Calculated properties

When rock-salt MgO with 2 Be for Mg in 16 formula units (one quasi-random cell, (001) film at +2% biaxial strain, space group P1, pseudocubic axes a ≤ b) is calculated with DFT-LDA (remark: the same calculation in r2SCAN+rVV10 missed its lab check; r2SCAN+rVV10 missed a lab check of how strain shifts anatase's soft mode), the soft-mode share of the ionic permittivity along a is 0.20.